Simulation summary

formula; method; nearest Rh neighbor distance in the transition-state geometry of the most favorable hop [Å]; z_TS − z_top(clean) for the lowest-barrier hop [Å]; Bader charge at the transition state of the lowest-barrier hop [e]; magnitude of the adatom's Hirshfeld magnetic moment (spin only) at the easiest hop's transition state [Bohr magnetons]
a single Ru adatom on Rh(111) under 3% of biaxial compression; PBEsol; 2.35; 1.90; 0.21; 1.80